LaAg2GeSi (I4mm, no. 107), +1.2% biaxial strain in the (001) plane by r2SCAN -> electronic density of states near the Fermi level (within about 0.2 eV) 0.260 states/eV per atom, strain energy per atom 2.834 meV/atom, average in-plane stress (σxx + σyy)/2 (tensile > 0) 1.701 GPa